Simulation summary

Calculations on In₂S₄Te in No. 12 with rVV10 yield a bulk modulus B of 21 GPa.

With DFT (PBEsol), we obtain for EuGe2-type calcium disilicide a bulk modulus B of 63 GPa.

Calculations on AlCHf₂ in No. 166 with PET-OMAD-S (machine-learned potential) yield a bulk modulus B of 123 GPa.

Calculations on GeNbNi in No. 186 with DFT (PBEsol) yield a bulk modulus B of 184 GPa.

With MACE-MPA-0 (machine-learned potential), we obtain for Cd₄Se₅Sn in No. 139 a bulk modulus B of 53 GPa.

Calculations on V2Pt in Fmmm with PET-MAD-S 1.6 (machine-learned potential) yield a bulk modulus B of 224 GPa.

With hybrid DFT (HSE06), we obtain for Fr2KInH2F4 in I4/mmm a bulk modulus B of 27 GPa.

With hybrid DFT (HSE06), we obtain for VMoIrAu in Pmmm a bulk modulus B of 279 GPa.

With MACE-MPA-0 (machine-learned potential), we obtain for Ni5PtCu4Ga2 in C2/m a bulk modulus B of 164 GPa.

With Stillinger-Weber (force field), we obtain for ordered Zn₀.₂Hg₀.₈Se₀.₄Te₀.₆ in No. 119 a bulk modulus B of 47 GPa.

Calculations on AuBrCs₂I₂Rb₂ in No. 65 with DFT (PBEsol) yield a bulk modulus B of 11 GPa.

Calculations on CGe₈Pb in No. 160 with PET-OMAD-S (machine-learned potential) yield a bulk modulus B of 63 GPa.

Calculations on ordered YIn₀.₅Ga₀.₅ in No. 38 with PET-OMAD-S (machine-learned potential) yield a bulk modulus B of 63 GPa.

With DFT (PBEsol), we obtain for In₃LaY₂ in No. 123 a bulk modulus B of 60 GPa.

With DFT (PBEsol), we obtain for Rb4Au4SeS3 in Imm2 a bulk modulus B of 15 GPa.

Calculations on BiGa₄NP₂ in No. 25 with PET-OMat-S (machine-learned potential) yield a bulk modulus B of 67 GPa.

With PET-OMAD-S (machine-learned potential), we obtain for PdTa₃ in No. 65 a bulk modulus B of 196 GPa.

Calculations on ordered TaSi₀.₅Ge₀.₅ in No. 65 with DFT (PBEsol) yield a bulk modulus B of 184 GPa.

Calculations on ordered RaMg₂Se₁.₅S₁.₅ in No. 5 with PET-MAD-S 1.6 (machine-learned potential) yield a bulk modulus B of 50 GPa.

Calculations on NaCu2 in Fd-3m with DFT (PBEsol) yield a bulk modulus B of 71 GPa.

Calculations on Pt₂ScY in No. 123 with DFT (PBEsol) yield a bulk modulus B of 136 GPa.

With MACE-MPA-0 (machine-learned potential), we obtain for Ti2NbSi3 in P-6m2 a bulk modulus B of 122 GPa.

Calculations on InO₆Rb₃Tl₂ in No. 12 with DFT (PBEsol) yield a bulk modulus B of 85 GPa.

With DFT (PBEsol), we obtain for ordered Ca₂BO₃Br₀.₅Cl₀.₅ in No. 156 a bulk modulus B of 65 GPa.